Computed values

r²SCAN predicts that PtB (10-10) (P-3m1, no. 164) (10.6 Å film) has a workfunction of 5.41 eV. GGA-PBEsol gives In substituting for Pb in SrPbSe2 (P4/mmm) (1 in 8) (remark: doubtful) a total spin moment per cell of 0.494 μ_B and a largest local magnetic moment (spin contribution) of 0.115 μ_B. r²SCAN gives a neutral Ca vacancy in Rb2SrCaAs2 (P-4m2) (24-atom cell) a total spin moment per cell of 2 μ_B and a largest local magnetic moment (spin contribution) of 0.314 μ_B. GGA-PBEsol gives a neutral lanthanum-site vacancy (V_La) (site 3 of 3) in La8GeSe7 (I4/mmm, no. 139) (32-atom cell) a mean density of states in a window of roughly ±0.4 eV centred on E_F of 0.483 states/eV per atom. PET-MAD-S 1.6 (machine-learned potential) predicts that Sn3CuAg2 (R-3c, no. 167) has a volume of 21.7 Å^3/atom. r²SCAN predicts that a neutral Sc interstitial in Sc3O (P63/mcm) (24-atom cell) (remark: doubtful: the result may have an error that comes from the set-up or the analysis) has a maximum change in position of a host atom of 1.837 Å. GGA-PBEsol gives ordered AcOBr0.25Cl0.75 (I4mm, no. 107) a transverse sound velocity v_t of the polycrystalline aggregate of 2.109 km s⁻¹ and a Debye temperature from elastic constants of 253.0 K. PET-MAD-S 1.6 (machine-learned potential) gives substitutional mercury on the gallium site (Hg_Ga) in Sc5Pt4Ga (P4/mmm, no. 123) (1 in 4) an energy of substitution of 0.27 eV.